SiO₂(101) (α-cristobalite, 4.9 single silanols/nm²), those unreacted O-H bonds that were held in place (1 per cell) around the step O-SiMe3* + Al2Me6 → O-Al2Me5* + SiMe4 (earlier: SiMe3(NMe2) binds at O-H and loses NMe2 as HNMe2), simulation cell of 1.6 nm² | finite-field PBEsol (remark: not checked against measurements; the product may have lower forms; each bond is taken as a local mode) | total integrated IR intensity of their stretching bands after the step (out-of-plane polarization): 11 km/mol